## Pd2CuZn6 [P6/mmm]
r2SCAN results
mean Bader basin volume (Pd): 16.9 Å³
mean Bader basin volume (Cu): 13.8 Å³
mean Bader basin volume (Zn): 12.6 Å³

## BiC₂LiO₆ [R3̄, no. 148]
r2SCAN results
computed least direct gap with spin-orbit coupling: 3.53 eV

## CsRbS₂SeSi [C2/m, no. 12]
r²SCAN+rVV10 results
electron mass (at 20° from the normal to the bc plane): 0.75 m_e
electron mass (along b): 1.3 m_e
electron mass (at 20° from c): 4.4 m_e

## Ge₂LaRh₂ [P4/nmm, no. 129]
r2SCAN results
states at the Fermi level per eV per atom of its element (La 5d): 0.72
states at the Fermi level per eV per atom of its element (La 4f): 0.086
states at the Fermi level per eV per atom of its element (Rh 4d): 0.49
states at the Fermi level per eV per atom of its element (Ge 4s): 0.047
states at the Fermi level per eV per atom of its element (Ge 4p): 0.41